Computed values

the reaction Ta(C2H5)(CH3)3Cl* → Ta(C2H4)(CH3)3Cl* + H* on Al-terminated Al3Ta(110) was studied in rev-vdW-DF2 (remark: the barrier may be far too high, as the path may not begin at the reactant's lowest pose; further bonds break past the saddle), where its r(C···H) of the scissile bond in the transition structure equals 1.58 angstrom, its absolute value of the transition-state imaginary frequency, frozen slab equals 636 cm^-1, its transition-state net Bader charge of the adsorbate equals -1.71 e and its zero-point vibrational energy correction to the forward reaction barrier equals -0.12 eV.

The band of the antisymmetric C-H stretch of CH3 bonded to Si (6 modes per cell) at the reacting site after the step N-H* + SiMe3(NMe2) → N-SiMe3* + HNMe2 on α-cristobalite SiO2(101) with a surface NH2 density of 4.9 nm⁻² (cell area 1.6 nm²) was studied in DFT-PBEsol (remark: not checked against measurements; one of several forms of this termination; the product may have lower forms), where its integrated IR absorption intensity per cell, polarised along the surface normal equals 14 km/mol.

Within rev-vdW-DF2, the reaction Al(CH3)Cl2* → Al(CH3)Cl* + Cl* on Mo(111) (remark: this method missed its lab check) is found to have an activation energy from the adsorbed reactant of 0.27 eV and a TS energy vs. gas-phase reactant of -3.28 eV.

the 4-formula-unit SrTiO3 perovskite supercell with 1 Hf substituted for Ti (P1 structure, (111) film constrained to the SrRuO3 lattice) was studied in r2SCAN+rVV10 (remark: not checked against measurements; for one orientation of the dopants), where its average distance from Sr to its bonded neighbors equals 2.722 angstrom, its min. Sr bond length equals 2.530 angstrom, its effective number of nearest neighbors around Sr equals 10.7, its maximum atomic displacement of Sr relative to its ideal position equals 0.10 angstrom, its average distance from Hf to its bonded neighbors equals 2.049 angstrom and its min. Hf bond length equals 2.039 angstrom.

A C atom (bonded to 3 H and N; C-N 1.45 Å; one of 2 alike) of intact adsorbed Ta(NMe2)5 on Ir(111) surface with a 1/4 ML (2×2) oxygen overlayer in fcc hollow sites (adsorbate coverage of 0.98 per nm²) was studied in RPBE ΔSCF on r2SCAN+rVV10 geometries (remark: not checked against measurements; at best metastable, as a reacted form is lower), where its C 1s core-electron binding energy shift ΔCEBE relative to C with 3 H and N as bonded neighbours in Ta(NMe2)5 vapour, after adding the work function of the surface without the adsorbate equals -0.16 eV.

orthorhombic Lu3Ru2Ge3 in Cmcm, #63 (r2SCAN-optimized geometry with lattice parameters a < b < c) was studied in r2SCAN + Boltzmann transport with a constant mean free path (remark: this method missed its lab check; so anisotropic that a polycrystal's value can lie far from the mean), where its Hall carrier density at 295 K from the absolute value of the average Hall coefficient equals 0.925 ×10²² cm⁻³ and its Hall mobility μH at 295 K per nanometer of mean free path equals 2.04 cm²/Vs.

Within rev-vdW-DF2 on r2SCAN+rVV10 geometries, the reaction Si-H + CH3OH → Si-OCH3 + H2 of one molecule with one Si-H bond in hydrogenated amorphous silicon carbonitride (SiCN:H) with 39% H (modelled as Si36N22C28H54) (at one 1.49 Å bond picked as typical, with the attacked Si bonded to 2 H and 2 C, and the leaving H to 1 Si) (remark: barely checked against measurements; the glass is a bond-switching model; probably about 0.2 eV too low, to judge by coupled cluster on molecules) is found to have a relative TS energy ΔETS (w.r.t. the gas-phase reactant and guest-free glass) of 1.29 eV and a barrier height from the molecule's lowest-energy configuration adjacent to the bond of 1.79 eV.

Within DFT-r2SCAN, interstitial O in a stack with an a-Al2O3 dielectric, TiN(001) top and bottom electrodes and 5.2 extra O per nm² (located in the electrode at a distance of 3.2 Å from interface #1, areal concentration 8.6×10¹³ cm⁻²) (remark: one site in one model; only its sign was checked against measurements) is found to have an electron barrier shift (positive for an increase in effective work function) of -0.06 eV.

the GeH2⁻ + SiH3 channel of dissociative attachment to GeH2(SiH3) in the gas phase was studied in CCSD(T)//ωB97X-D3(BJ) (remark: not checked against measurements), where its reaction threshold energy from thermochemistry at 0 K equals 1.00 eV.

An H atom (neighbours Ga at 1.57 Å (which has 3 O); nearest O at 2.26 and 2.42 Å) at an O vacancy holding one H (charge 0; as H on metal; the missing O was bonded to 2 Ga and 1 Zn; nearest metals Ga at 1.7 Å, Ga at 1.8 Å, Zn at 2.4 Å, Ga at 2.9 Å and Ga at 3.1 Å) in amorphous Ga-Zn oxide (Ga:Zn = 5:1) was studied in LAK on r2SCAN geometries (remark: a learned potential made the glass; this form is never the stable one in HSE06), where its s-channel spin population in the atom's projector augmented-wave sphere equals 0.001 electrons.

(La, P)-codoped t-Hf0.5Zr0.5O2 (P42/nmc) with dopants on 6.25% and 6.25% of cation sites, respectively (unstressed, disorder represented by a single Hf14Zr14La2P2O64 quasirandom cell) was studied in r2SCAN+rVV10 (remark: the tetragonal cell is distorted, and is tetragonal only on average), where its effective coordination number around La equals 7.7, its mean bond length at La sites equals 2.424 angstrom, its effective coordination number around Hf equals 6.2, its mean bond length at Hf sites equals 2.118 angstrom, its effective coordination number around Zr equals 6.4 and its mean bond length at Zr sites equals 2.140 angstrom.

Within ωB97M-V//r2SCAN+rVV10, the reaction [C6H5N]H* + Ru(EtCp)2 → [C6H5N]Ru(EtCp)* + EtCpH (Ru(EtCp)2 = bis(ethylcyclopentadienyl)ruthenium) at a full inhibitor layer of aniline (bound by aniline + OH* → C6H6N* + H2O; 3.9 per nm²), less one molecule per cell, on a-Ta2O5 with an OH site density of 4.7 sites/nm² (1.27 nm² supercell) (remark: not checked against measurements; one patch of a glass that a learned potential made; the slab has a lower form) is found to have an apparent activation energy relative to the separated reactants of 2.21 eV, an energy of the adsorbed products relative to the separated reactants of 1.25 eV and a ΔE, separated reactants → separated products of 2.35 eV.

Within transition-state theory on r2SCAN+rVV10, the reaction [C5H6N]* + Ru(tmm)(CO)3 → [C5H6N]Ru(tmm)(CO)2* + CO (Ru(tmm)(CO)3 = tricarbonyl(trimethylenemethane)ruthenium) at a full inhibitor layer of pyridine (bound by pyridine + H* → C5H6N*; 1.4 per nm²) on amorphous TiO2 with 4.1 OH per nm² (1.46 nm² cell, gas at 10 Pa) (remark: not checked against measurements; from a constrained structure, not a true saddle; one patch of a glass that a learned potential made; the reference layer relaxed to a lower form; with estimated vibrations) is found to have a log10 of the attempt frequency for reaction from the adsorbed state in s⁻¹ at 250 °C of 13.4 and a log10 of the first-order rate constant for reaction of the adsorbed species, in s⁻¹, at 250 °C of -9.8.

Ge on In's site next to N on O's site in bixbyite In2O3 in Ia-3 (charge +1, spin 1/2, on the In site with 6 O at a mean 2.18 Å, about C1 symmetry, nucleus: O with 1 Ge at 1.98 Å and 3 In at 2.26 to 2.29 Å, 2.64 Å from the atom with the most spin) was studied in r2SCAN on HSE06 geometries (remark: this charge is never the stable one), where its ¹⁷O NQCC equals 3.40 MHz and its N↑ − N↓ in the atom's Voronoi cell equals 0.073 electrons.

Within PBE0-D3(BJ)//ωB97X-D3(BJ), the gas-phase dissociative ionization e⁻ + AlCl2(OMe) → AlCl2 + OCH3⁺ (rearranged) + 2 e⁻ (remark: not checked against measurements) is found to have a reaction threshold energy from thermochemistry at 0 K of 11.89 eV.

gaseous WOF4(NH2Me) was studied in PBE0-D3(BJ), where its molecular dipole moment equals 5.11 D, its E(HOMO) equals -9.35 eV, its calculated ΔE_HOMO-LUMO equals 6.28 eV, its vibrational zero-point energy equals 212.2 kJ mol⁻¹, its entropy at 298 K and standard pressure equals 427 J/(mol K) and its harmonic wavenumber of the strongest infrared band equals 667 cm^-1.

Within transition-state theory on rev-vdW-DF2//r2SCAN+rVV10 (no better than guessing on published processes), the initial uptake of MoCl5 after the inhibitor 3-hexyne (100 Pa; a layer with a one-molecule gap in each cell wherever it stays) on pristine TiN(100) against an amorphous SiO2 surface carrying 4.1 OH groups per nm² (gas-phase precursor at a pressure of 10 Pa) (remark: this method missed its lab check on sticking probabilities; first steps on ideal surfaces, not a film's selectivity; one patch of a glass that a learned potential made; the slab has a lower form; this approach missed its lab check on selectivity; uptake on SiO2 may be too low; uptake on TiN(100) is rough) is found to have an orders of magnitude in uptake-rate ratio, TiN(100) over SiO2, at 250 °C of 2.0, an orders of magnitude in uptake-rate ratio, TiN(100) over SiO2, at 400 °C of 2.5 and an orders of magnitude in uptake-rate ratio, TiN(100) over SiO2, at 550 °C of 2.8.

Within r2SCAN+rVV10//PBE0-D3(BJ), the gas-phase reaction Pt(MeCp)(CH3)3 → Pt(MeCp)(CH2)(CH3) + CH4 (remark: not checked against measurements) is found to have a heat of reaction, ΔH, at 298 K of 85.6 kJ mol⁻¹.

An In atom (bonded to 6 O; 3.40 Å from the defect) at interstitial H (charge -1; as H on metal; nearest metals In at 1.7 Å, Ga at 2.3 Å, In at 3.0 Å, Ga at 3.2 Å and Ga at 3.2 Å) in amorphous oxide of In and Ga in the atomic ratio 3:1 was studied in DFT-r2SCAN (remark: not checked against measurements; a learned potential made the glass; the structure isn't a minimum in HSE06; usually not the lowest form at this charge; includes a lasting rearrangement of the glass; without the cell's charged background, about 0.2 eV higher per unit of positive charge; with the core hole its sign may differ), where its initial-state In 1s binding energy relative to the average for indium in the defect-free film equals -0.04 eV and its defect-induced initial-state shift in the In 1s binding energy of the same atom equals -0.23 eV.

Within DFT-r2SCAN, interstitial O in amorphous In-Ga oxide (In:Ga = 1:5) (charge 0, as a peroxide ion, with O bonded to Ga at 1.85 Å, Ga at 2.34 Å, and O bonded to Ga at 1.96 Å, In at 2.18 Å) (remark: a learned potential made the glass) is found to have an O–O bond length of 1.462 angstrom, a highest harmonic vibrational frequency of the defect atoms (host fixed) of 939 cm^-1 and a mean atoms-in-molecules (AIM) charge of that oxygen of -0.70 e.

Within r2SCAN-D4//ωB97X-D3(BJ), the gas-phase dissociation ZnMe(tBu) → ZnMe + tBu (remark: not checked against measurements) is found to have a bond cleavage energy at 0 K of 2.29 eV.

Within transition-state theory on optB88-vdW//r2SCAN+rVV10 (no better than guessing on published processes), the initial uptake of bis(ethylbenzene)molybdenum after the inhibitor ethanol (100 Pa; a layer with a one-molecule gap in each cell wherever it stays) on bare Mo(110) vs. a-SiO2 (4.1 OH/nm²) (gas-phase precursor at a pressure of 10 Pa) (remark: r2SCAN+rVV10 missed its lab check on sticking probabilities; first steps on ideal surfaces, not a film's selectivity; one patch of a glass that a learned potential made; the limits are for a further step that takes 1 s or no time; the slab has a lower form; this approach missed its lab check on selectivity; uptake on Mo(110) is rough; uptake on SiO2 is rough) is found to have a lower bound on log10 of the ratio of uptake rates, Mo(110) to SiO2, at 150 °C of -7.0, a lower bound on log10 of the ratio of uptake rates, Mo(110) to SiO2, at 250 °C of -4.9, a lower bound on log10 of the ratio of uptake rates, Mo(110) to SiO2, at 350 °C of -4.1, an upper bound on log10 of the uptake-rate ratio, Mo(110) to SiO2, at 150 °C of -3.9, an upper bound on log10 of the uptake-rate ratio, Mo(110) to SiO2, at 250 °C of -0.6 and an upper bound on log10 of the uptake-rate ratio, Mo(110) to SiO2, at 350 °C of 1.7.

Within RPBE, interstitial N at the Σ3 (111)[1-10] symmetric tilt grain boundary in CsCl-type NiAl (one solute atom per 0.57 nm²) (remark: not checked against measurements) is found to have a ΔE_seg for the preferred segregation site, vs an interstitial site in bulk NiAl (<0 = bound) of -1.08 eV.

The point defect Be_Si in Si (total magnetic moment 1 μB for q = -1 and 0 μB for q = -2) was studied in DD-r2SCAN, where its generalised configuration coordinate offset ΔQ between the -1 and -2 charge states equals 1.00 amu^½ Å and its largest shift in atomic position between the relaxed -1 and -2 charge states equals 0.10 angstrom.

The 24 Ga atoms in low-density amorphous InGaZnO4 (5.53 g/cm³) (pristine structure from quench run 3) was studied in HSE06 on r2SCAN geometries (remark: such values missed their lab check; a learned potential made the glass), where its mean absolute ⁷¹Ga NQCC (C_Q) over all Ga nuclei equals 16.7 MHz, its mean absolute ⁷¹Ga C_Q of the 19 GaO4 sites equals 17.1 MHz and its mean absolute ⁷¹Ga C_Q of the 5 GaO5 sites equals 15.2 MHz.

the 8-formula-unit CaTiO3 perovskite supercell with 1 Zr substituted for Ti (stress-free, space group P1, pseudocubic axes a ≤ b ≤ c) was studied in DFT (LDA) (remark: not checked against measurements; the cell is polar, so this may be a frozen ferroelectric's response; includes local shifts around the defects), where its polarization estimated from nominal ionic charges equals 4.8 μC cm⁻².

Within B2GP-PLYP-D3(BJ)//ωB97X-D3(BJ), electron-impact ion-pair formation from gas-phase B(SiH3) giving B⁺ + SiH3⁻ (remark: not checked against measurements; a structure keeps a stray imaginary mode) is found to have a reaction threshold energy from thermochemistry at 0 K of 9.64 eV.

the reaction acac* → CH3C(O)CHC(CH2)O* + H* on Ni/Si-terminated NiSi(010) (axes b < a < c) (acac: acetylacetonate) was studied in RPBE//rev-vdW-DF2 (remark: not checked against measurements), where its reaction energy at infinite separation of the adsorbed species equals 0.07 eV.

Sr in place of Hf paired with a vacancy of O at the 180° domain wall on (010) in polar orthorhombic (Pca21) HfO2 (with the tetragonal pattern reversed and the polar layers in register, which is locally Pbca, charge 0, defect at (0, 0, 0) and (0.25, -0.25, 0.25) of the non-polar parent's cell, 3-fold O site, one defect per 53 Å² of wall, wall moving with oxygen crossing the cation plane) was studied in HSE06 on r2SCAN+rVV10 geometries (remark: not checked against measurements), where its energy barrier for the domain wall to step through the defect in the easier direction equals 0.913 eV, its barrier to the wall stepping through the defect in the less favourable direction equals 1.082 eV, its overall activation energy for the domain wall to cross the defect, easier direction equals 1.044 eV, its overall energy barrier for the domain wall to pass the defect, harder direction equals 1.136 eV and its domain-wall motion barrier without the defect, for the same wall area equals 0.930 eV.

Al(CH3)2Cl2* → Al(CH3)Cl2* + CH3* on Al/Co-terminated CoAl(110) was studied in rev-vdW-DF2 (remark: this method missed its lab check; a bond is so stretched that an adsorbate may be little more than its pieces; a pose with a barely broken bond is lower; the barrier may be too low, as DFT didn't follow the whole path; no saddle, as the path falls straight to the products), where its Ea along the proposed path (from the adsorbed reactant) equals 0.20 eV.

Within PBE0-D3(BJ)//ωB97X-D3(BJ), the gas-phase dissociative ionization e⁻ + MoCp2(NH2)2 → MoCp(NH2)2 + Cp⁺ + 2 e⁻ (remark: not checked against measurements; a ground state's spin is unsure) is found to have a reaction threshold energy from thermochemistry at 0 K of 10.49 eV.

a freestanding HfO2 membrane with (010) faces and 2 cation layers, derived from the antipolar orthorhombic Pbca polymorph (bare slab, Miller indices for a 10.0 × 5.2 × 5.0 Å cell) was studied in r2SCAN+rVV10 (remark: not checked against measurements), where its E(parent bulk) − E(monoclinic P21/c bulk) equals 24.0 meV per cation.